| Crystal | Space group | System | Functional | Remark | Electron affinity χ [eV] | experimental value |
|---|---|---|---|---|---|---|
| CaIn2As2(10-11) | R-3m | top layer In, then As, from the bulk band edges | HSE06 | - | 3.17 | - |
| TiO2(B) | C2/m | (001) surface, ending in O over O and Ti2O, from the bulk band edges | r2SCAN | - | 4.28 | TiO2 (rutile, P42/mnm): electron affinity = 4 eV |
| AgAuP3(010) | C2/m | top layer a half-occupied layer of Ag, then 2 P, from the bulk band edges | HSE06 | - | 3.11 | - |
| anti-K2NiF4-type K4OBr2(001) | - | top layer K, then Br, from the bulk band edges | r2SCAN+rVV10 | - | 1.27 | - |
| Sr2CuAgAs2 | P-6m2 | (0001) surface, ending in half a plane of Sr over CuAs, from the bulk band edges | HSE06 | The ionisation energy lies outside the usual range, so it may be wrong | 0.84 | - |
| CaSeO4 | I41/a | (001) surface, ending in 2 O over CaSe, from the bulk band edges | HSE06 | - | 3.22 | - |
| KSn2Br5(102) | I4/mcm | top layer Sn, then Br, from the bulk band edges | HSE06 | - | 3.39 | - |
| BaAu2GeSe4(010) | I222 | top layer 2 Se, then BaAu2Ge, from the bulk band edges | HSE06 | - | 4.28 | - |
| CeRu4P12 | Im-3 | (100) surface, ending in 4 P over 4 Ru, from the bulk band edges | r2SCAN | - | 4.75 | - |
| BeCdSn2P4 | I-4 | (101) surface, ending in half a plane of Cd over P, from the bulk band edges | HSE06 | - | 3.59 | - |
| sillimanite (Al2SiO5) | Pnma | (100) surface plane, top layer 2 O, then AlSi, from the bulk band edges | r2SCAN | - | 3.26 | - |
| Ag2NiGaF7 weberite(001) | - | top layer 4 F, then Ag2Ga2, from the bulk band edges | HSE06 | - | 3.79 | - |